First-principles data

first TS of the aqueous ScF$_2$(H$_2$O)-NHSc(OH)$_2$(H$_2$O) + HCl reaction (Sc-N bond breaking, cluster model of ScN), 3 further explicit waters, etchant at 1 mol/L, its parts already together, a path on which the metal first binds the new group; at this point: Sc-Cl forms; ωB97M-V/SMD//B3LYP-D4; Wiberg bond index of the Sc–N bond to the leaving group 0.44; IAO atomic charge at the Sc centre 1.43 e; IAO charge q(N) of the leaving atom -1.03 e; Wiberg bond index of the forming Sc–Cl bond 0.19